DFT results

Crystal  Symmetry  System  Theory  Remark  Result
NaTl$_{2}$MnCl$_{6}$  I4/m, #87  neutral missing Cl atom (next to 1 Mn), cell size N$_{atoms}$ = 30  r2SCAN meta-GGA  -  total spin moment per cell 13 μ_B; maximum spin magnetic moment on a single atom 4.388 μ_B
Tl2SeBr6  I4/m  neutral Se-on-Br antisite (site 1 of 2), 36-atom cell  TASK  -  total spin moment per cell 1 μ_B; maximum spin magnetic moment on a single atom 0.353 μ_B
Cs$_{2}$InCrBr$_{6}$  Fm$\bar{3}$m, #225  neutral O interstitial defect, cell size N$_{atoms}$ = 30  r2SCAN+rVV10  not the ground state  total spin moment per cell 11 μ_B; maximum spin magnetic moment on a single atom 3.643 μ_B
MgCdZnSe$_{3}$  Cm, #8  Cu incorporated on the Zn sublattice, 1 of 6 replaced  r2SCAN meta-GGA  -  total spin moment per cell 1 μ_B; maximum spin magnetic moment on a single atom 0.391 μ_B
Al$_{3}$PAs$_{2}$  I$\bar{4}$m2, #119  neutral H interstitial defect, cell size N$_{atoms}$ = 30  DFT (PBEsol)  doubtful  total spin moment per cell 0.407 μ_B; maximum spin magnetic moment on a single atom 0.040 μ_B
MgZn$_{2}$S$_{3}$  Cmc2$_{1}$, #36  neutral missing Zn atom, cell size N$_{atoms}$ = 48  MS1  -  total spin moment per cell 2 μ_B; maximum spin magnetic moment on a single atom 0.260 μ_B
Rb$_{2}$ReFCl$_{5}$  I4mm, #107  neutral missing F atom, cell size N$_{atoms}$ = 36  DFT (PBEsol)  -  total spin moment per cell 12.97 μ_B
Ca$_{2}$LaFeO$_{6}$  R$\bar{3}$, #148  neutral H interstitial defect, cell size N$_{atoms}$ = 40  optPBE-vdW  not the ground state; doubtful: the moment doesn't fit the electron count, so bands are partly filled on this k-mesh  total spin moment per cell 12.64 μ_B; maximum spin magnetic moment on a single atom 2.958 μ_B
ilmenite-type NiTiO$_{3}$  -  Sc incorporated on the Ni sublattice, 1 of 8 replaced  r2SCAN+rVV10  not the ground state  total spin moment per cell 13 μ_B; maximum spin magnetic moment on a single atom 1.628 μ_B
Cu3Nb2O8  P-1  Cr substituting for Cu (site 1 of 2), 1 in 6  vdW-DF-C09  not the ground state; doubtful: the moment doesn't fit the electron count, so bands are partly filled on this k-mesh  total spin moment per cell 3.947 μ_B; maximum spin magnetic moment on a single atom 2.513 μ_B
BaMnS$_{2}$O$_{8}$  P321, #150  neutral Li interstitial defect, cell size N$_{atoms}$ = 36  r2SCAN+rVV10  -  total spin moment per cell 14.07 μ_B; maximum spin magnetic moment on a single atom 4.189 μ_B
SrB2MnO6  R-3  neutral O vacancy, 40-atom cell  MS1  -  total spin moment per cell 14 μ_B; maximum spin magnetic moment on a single atom 3.675 μ_B